First-principles data

[r2SCAN+rVV10 with HSE06 band edges] monoclinic C10Cl8 in P2_1/c, point defect S_Cl, defect on 4e at 0.47, 0.5, 0.16, at the chemical potentials of the phases the host would decompose to: formation energy ΔEf with the Fermi level at the center of the bandgap = 1.41 eV